When a surface Ru atom (bonded to 9 Ru, and to B of the adsorbate; level with the adsorbate-free surface's top heavy atom) beside reacted BCl3 (split into BCl2 (on Ru) and Cl (on Ru)) on bare Ru(0001) (coverage 0.99 per nm²) is calculated with r2SCAN ΔSCF on r2SCAN+rVV10 geometries (remark: its lab check passed, but had no case like this; other products may be lower), the binding energy Eb of the ruthenium 3d5/2 level with respect to the Fermi energy after calibration to one experimental line is 279.59 eV, the Ru 3d5/2 core-level shift with respect to the substrate line is -0.41 eV, the initial-state contribution to the Ru 3d5/2 core-level shift relative to the substrate peak is -0.39 eV and the Ru 3d5/2 final-state shift vs. the substrate line is -0.02 eV.